DFT results

According to B2GP-PLYP-D3(BJ)//ωB97X-D3(BJ), the gas-phase dissociative electron attachment e⁻ + LaCl2(SMe) → LaCl(SMe)⁻ + Cl (remark: not checked against measurements) has a thermochemical threshold energy at 0 K of 4.19 eV.
According to ωB97M-V//ωB97X-D3(BJ), the reaction FeOCl(g) + e⁻ → FeO⁻(g) + Cl(g) (remark: not checked against measurements; a ground state's spin is unsure; spin-contaminated) has a thermochemical threshold energy at 0 K of 2.37 eV.